DFT results

monoclinic YAgSe2 in P2/m, monoclinic by r²SCAN → computed smallest direct gap 2.066 eV
orthorhombic Rb2MgI3Cl in Immm, orthorhombic by LDA → computed smallest direct gap 2.966 eV